amorphous InGaZnO4 of low density (5.53 g/cm³), O atom (bonded to 2 Ga and 2 Zn; to 2 Ga and 3 Zn without the defect; 3.51 Å from the defect) at interstitial H (charge -1; as a hydroxyl; nearest metals Zn at 2.4 Å, Zn at 2.4 Å, Ga at 2.5 Å, In at 2.9 Å and Ga at 2.9 Å) | LAK on r2SCAN geometries (remark: such values missed their lab check; a learned potential made the glass; metals trap two of the electrons, and in HSE06 such forms are almost never as stable as charge +1; includes a lasting rearrangement of the glass) | ¹⁷O NMR quadrupolar coupling parameter C_Q 0.90 MHz
amorphous SiO2 with 4.1 OH/nm², reaction C2H2N3* + H2 → triazole + H* at a full inhibitor layer of 1,2,4-triazole (bound by triazole + OH* → C2H2N3* + H2O; 3.4 per nm²), 1.45 nm² cell | r2SCAN+rVV10 (remark: one patch of a glass that a learned potential made; the slab has a lower form) | H–N separation at the saddle point for the bond that forms 1.24 Å | H–Si separation at the saddle point for the bond that forms 1.71 Å | H-H distance at the transition state, for a bond that the reaction breaks 1.04 Å | d_TS(N–Si) of the bond cleaved in the reaction 1.86 Å | lower bound on the saddle-point imaginary frequency 927 1/cm | zero-point correction to the TS energy referenced to the separated reactants 0.15 eV
m-HfO2, Hf-site Os (Os(Hf)), net spin 1 μB at charge -1 and 0 μB at charge -2 | DD-r2SCAN (remark: such barriers missed their lab check, and real ones can be far lower) | classical electron-capture energy barrier from the crossing of the configuration-coordinate curves, initial charge -1 0.06 eV | Marcus barrier height for electron trapping at the defect with charge -1 0.02 eV
slab of Mo(110) with preadsorbed O (0.50 ML, 2×1 pattern, threefold hollow positions) and 3.6 Cl atoms subsequently adsorbed per nm², 1.12 nm² cell | r2SCAN+rVV10 (remark: a rebuilt layer, which a real surface needn't reach; from a provisional projection) | mean ICOHP for Cl-Mo pairs where the added Cl binds to 3 Mo -1.90 eV | ICOBI-derived mean bond order of Cl–Mo bonds formed by added Cl having 3 Mo in the first coordination shell 0.28
bare Ru(0001) surface, C atom (bonded to 3 H and C) of intact adsorbed BuNH2, coverage 0.99 per nm² | r2SCAN+rVV10 | shortest C-H bond distance 1.09 Å | longest C–H bond 1.10 Å | C-C bond distance 1.52 Å | z coordinate relative to the highest non-hydrogen atom of the slab without adsorbate 3.5 Å
diamond cubic Si, Al on a lattice site next to Fe at an interstitial site (Al(Si)–Fe(i)), charge 0, spin 3/2, about Cs symmetry, nucleus: Si with 3 Si at 2.35 to 2.36 Å, 1 Al at 2.49 Å and 1 Fe at 2.68 Å, 2.68 Å from the atom with the most spin | r2SCAN on HSE06 geometries (remark: the isotropic part lacks core polarization) | isotropic part of the ²⁹Si hyperfine tensor -13.3 MHz | ²⁹Si anisotropic hyperfine parameter b (with A∥ = a + 2b) -2.52 MHz
clean (10-10) surface of β-Si3N4, surface N atom (bonded to 3 Si; 0.4 Å below the surface's top heavy atom; one of 12 alike) | PBEsol ΔSCF on r2SCAN+rVV10 geometries (remark: its lab check passed, but had no case like this) | N 1s BE (vs. E_vac, one-point calibration to experiment) 404.07 eV | N 1s chemical shift referenced to the substrate's own N 1s line 0.41 eV